Calculated properties

PBEsol gives Co₃PdMn₃ intermetallic (space group #146) a net moment of 0.3 μB per atom.

PW91 gives RbFe2Bi2 (space group I4/mmm) (spins alternating (100) planes) a net moment of 0.0 μB per atom.

r2SCAN predicts that Ti3CrCN3 (space group Cm) (-3% uniaxial strain along [001]) has a net moment of 0.2 μB per atom.

LDA gives Mn₂CoNi intermetallic (space group #47) (+2% biaxial strain parallel to (001)) a net moment of 0.0 μB per atom.

revPBE predicts that CrMoC₂ (chromium molybdenum carbide) (space group #123) has a net moment of 0.5 μB per atom.

PW91 gives RuRhCo2 (space group P3m1) (+1.5% biaxial strain in the (0001) plane, other dimensions held) a net moment of 0.8 μB per atom.

BLYP+U predicts that Li₂CoMn₃O₈ (lithium cobalt manganese oxide) (space group #160) (-0.5% biaxial strain parallel to (0001)) has a net moment of 0.4 μB per atom.

r2SCAN predicts that RbCrAsO₄ (space group #2) has a net moment of 0.6 μB per atom.

PBE gives ordered LiFeP₀.₅As₀.₅ (space group #99) (moments aligned ferromagnetically) a net moment of 0.1 μB per atom.

LDA gives FeTe (iron telluride) (space group #67) a net moment of 0.0 μB per atom.

PBE gives ordered CrHf₀.₅Zr₀.₅N₂ (space group #10) a net moment of 0.5 μB per atom.

PBE predicts that HfZr2Mn2Ge6 (space group Pmmn) has a net moment of 0.3 μB per atom.